Calculated properties

According to r²SCAN, Hf3Ca/amorphous HfO2 (remark: a learned potential made the glass) has a work function of the parted electrode of 2.91 eV and a unrelaxed work of separation of 3.17 J/m².
According to r²SCAN, IrTi on amorphous HfO2 (remark: a learned potential made the glass) has a work function of the parted electrode of 3.57 eV and a unrelaxed work of separation of 3.34 J/m².
According to r²SCAN, AlSr/amorphous ZrO2 (remark: a learned potential made the glass) has a work function of the parted electrode of 2.68 eV and a unrelaxed work of separation of 2.37 J/m².
At the r²SCAN level, Ti3Ni/amorphous HfO2 (remark: a learned potential made the glass) shows a work function of the parted electrode of 3.53 eV and a unrelaxed work of separation of 3.80 J/m².
At the r²SCAN level, AlMo/amorphous HfO2 (remark: a learned potential made the glass) shows a work function of the parted electrode of 4.13 eV and a unrelaxed work of separation of 2.13 J/m².
According to r²SCAN, Ir3Co/amorphous HfSiO4 (remark: a learned potential made the glass) has a work function of the parted electrode of 4.98 eV and a unrelaxed work of separation of 1.02 J/m².
According to r²SCAN, Ir3Ta/amorphous Al2O3 (remark: a learned potential made the glass) has a work function of the parted electrode of 4.67 eV and a unrelaxed work of separation of 2.21 J/m².
At the r²SCAN level, RuV/amorphous ZrO2 (remark: a learned potential made the glass) shows a work function of the parted electrode of 4.06 eV and a unrelaxed work of separation of 2.92 J/m².